rock-salt TaC [Fm-3m] / DFT-PBEsol / density of states within about 0.2 eV of the Fermi level 0.310 states/eV per atom / mean Fermi velocity 9.573 10⁵ m/s / shear modulus (Hill average) 230.8 GPa / Young's modulus (Hill average) 566.6 GPa / elastic constant C11 777.2 GPa / elastic constant C12 131.5 GPa [measured: shear modulus 221 GPa, Young's modulus 560 GPa, C11 595 GPa (B1, single crystal, ultrasonics), C12 150 GPa (B1, single crystal, neutron data)]
ordered In₀.₅Al₀.₅P₀.₂₅As₀.₇₅ [Cmmm, No. 65], under 8 GPa pressure / DFT-HSE06 / density of states within about 0.2 eV of the Fermi level 0.350 states/eV per atom
Cu₂BaO₃ [Cmmm, No. 65], biaxially strained by +0.5% in the (001) plane / DFT-PBEsol / density of states within about 0.2 eV of the Fermi level 0.307 states/eV per atom / energy relative to the unstrained cell 0.559 meV/atom / mean in-plane stress, positive in tension 1.597 GPa
Mn₂CaNP [Cmcm, No. 63] / DFT-r2SCAN / density of states within about 0.2 eV of the Fermi level 0.531 states/eV per atom / spin polarisation near the Fermi level 31.65 % / largest spin moment on one atom 2.738 μB
FeB4 [Pnnm] / WC / density of states within about 0.2 eV of the Fermi level 0.377 states/eV per atom
Sn₂Pd₂Y [I4/mmm, No. 139] / WC / density of states within about 0.2 eV of the Fermi level 0.523 states/eV per atom
Ir₄W [I4/m, No. 87], keeping the WAu₄ lattice / DFT (LDA) / density of states within about 0.2 eV of the Fermi level 1.046 states/eV per atom
ordered W₀.₅Mo₀.₅Pd₂ [P4/mmm, No. 123], sheared by +1.5% between the [001] and [110] axes / DFT-PBEsol / density of states within about 0.2 eV of the Fermi level 0.753 states/eV per atom / energy relative to the unstrained cell 1.146 meV/atom / shear stress 1.896 GPa
Sn₂InLa₆ [P6̄2m, No. 189] / LDA (VWN) / density of states within about 0.2 eV of the Fermi level 1.488 states/eV per atom
Ba5Ga [P4/mmm] / PBEsol+D3(BJ) / density of states within about 0.2 eV of the Fermi level 1.460 states/eV per atom
BiAu₂Sr₂ [P4/mbm, No. 127] / DFT-r2SCAN / density of states within about 0.2 eV of the Fermi level 0.486 states/eV per atom / energy relative to the Cmmm structure 71.12 meV/atom
AuCuAs2O2Se2 [P-4m2] / revTPSS / density of states within about 0.2 eV of the Fermi level 0.123 states/eV per atom
IrBa₂O₄ [I4/mmm, No. 139], biaxially strained by -1% in the (001) plane / DFT-HSE06 / density of states within about 0.2 eV of the Fermi level 0.313 states/eV per atom
ordered ZrPtGa₀.₅Al₀.₅ [P6̄m2, No. 187] / LAK / density of states within about 0.2 eV of the Fermi level 0.574 states/eV per atom
Cu₃Ir [C2/m, No. 12], biaxially strained by -1% in the (001) plane / N12 / density of states within about 0.2 eV of the Fermi level 0.682 states/eV per atom / mean Fermi velocity 3.767 10⁵ m/s
Lu3PdNi2 [P4/mmm] / r²SCAN+rVV10 / density of states within about 0.2 eV of the Fermi level 0.531 states/eV per atom